Crystal & Space group & System & measured & Functional & Result \\
\hline
rocksalt barium sulphide(110) surface & - & 13.3 Å thick film & BaS (cubic, Fm-3m): electron affinity 0.84 eV (800 K) & PBE & electron affinity 1.78 eV \\
PtNiTe2 & P-3m1 & - & - & PBE & cell length a 4.173 Å; lattice parameter c 5.421 Å \\